First-principles data

formula & space group & theory & cell volume per atom [A^3/atom] \\
\hline
Sb4 Sc3 Y1 & Cmmm & SevenNet-l3i5 (machine-learned potential) & 26.7 \\
Cl6 Mg1 Mn1 Rb1 & C2 & r²SCAN+rVV10 & 27.9 \\
Ag1 S2 Sc1 & P3m1 & DFT (PBEsol) & 20.1 \\
K3Sb2 & C2/c & PET-OMAD-S (machine-learned potential) & 37.6 \\
Al2 Cu1 Ni2 & P3m1 & EAM (force field) & 15.0 \\
HC2N3 & Cmc21 & PET-MAD-S 1.6 (machine-learned potential) & 5.7 \\
Ga4 In1 P1 Sb4 & R3m & DFT (r2SCAN) & 28.3 \\
Be3 Hg1 Mg2 Te6 & Cm & DFT (PBEsol) & 27.5 \\
Ga1 In1 La3 Ni4 & Cm & DFT (PBEsol) & 19.8 \\
Nb6VPt & I4/mmm & DFT (PBEsol) & 16.6 \\
SrCaMg4Al4N8 & P1 & DFT (r2SCAN) & 12.1 \\
Fe1 Mo2 Ta3 & P4/mmm & PET-OMat-S (machine-learned potential) & 16.1 \\
Cd3 Hg1 Mg1 O5 & Cm & DFT (r2SCAN) & 12.8 \\
ZrSnS2Te2 & Pm & r²SCAN+D3(BJ) & 28.1 \\
Ag1 Au1 Br3 Cl3 Cs2 & Fmm2 & DFT (r2SCAN) & 32.1 \\
CsBaIrH6 & F-43m & DFT (PBEsol) & 15.7 \\
SrCu3Si2 & P63/mmc & PET-MAD-S 1.6 (machine-learned potential) & 16.7 \\
MnFe3Ni6 & P21/m & DFT (PBEsol) & 10.8 \\
La1 Te4 Tl5 & C2/m & PET-MAD-S 1.6 (machine-learned potential) & 38.6 \\
ordered BaS$_{0.8}$Te$_{0.2}$ & I4/m & PET-OMAD-S (machine-learned potential) & 33.9 \\
Cu2 Hg1 S2 Se2 Si1 & Fmm2 & PET-OMAD-S (machine-learned potential) & 20.3 \\
MoWTl2O8 & Immm & DFT (PBEsol) & 13.2 \\
Na2Ba6PN & P-3m1 & PET-OMat-S (machine-learned potential) & 49.1 \\
Ba4 Cu4 S1 Se4 Te1 & P$\bar{1}$ & DFT (r2SCAN) & 25.9 \\